{"formula": "NiAuIn2", "sg": "P-3m1", "case": "(10-10) surface, 10.8 Å film", "xc": "PET-OMat-S (machine-learned potential)", "γ_surf [J/m^2]": 0.61}
{"formula": "β-tellurium(VI) oxide", "case": "Pd substitutional on Te, 1 in 8", "xc": "PBEsol", "total magnetic moment per cell [μ_B]": 1.999, "maximum spin magnetic moment on a single atom [μ_B]": 0.351}
{"formula": "ordered Hf0.25Ti0.75As0.5P0.5", "sg": "P3m1", "xc": "PET-MAD-S 1.6 (machine-learned potential)", "bulk elastic modulus [GPa]": 125}
{"formula": "BaInGa2Ge", "sg": "C2", "xc": "HISS+SOC", "density of electronic states g(E) within roughly 0.2 eV on either side of the Fermi level [states/eV per atom]": 0.196}
{"formula": "ScGa2CrO6", "sg": "R3", "xc": "PBEsol", "θD from elastic constants [K]": 610.3}
{"formula": "(010) TaNiP surface", "sg": "Pnma", "case": "5.3 Å film", "xc": "HISS+SOC", "E_vac − EF [eV]": 4.61}
{"formula": "W3VS7Se", "sg": "P3m1", "case": "Te substitutional on Se, 1 in 4", "xc": "rVV10", "density of electronic states g(E) within roughly 0.4 eV on either side of the Fermi level [states/eV per atom]": 0.183, "spin polarization ratio near the Fermi energy [%]": -29.45, "total magnetic moment per cell [μ_B]": 3.271, "maximum spin magnetic moment on a single atom [μ_B]": 0.754}
{"formula": "rock-salt burnt lime", "sg": "Fm-3m", "case": "Ge substitutional on O, 1 in 27", "xc": "MACE-MPA-0 (machine-learned potential)", "substitutional energy [eV]": 9.49}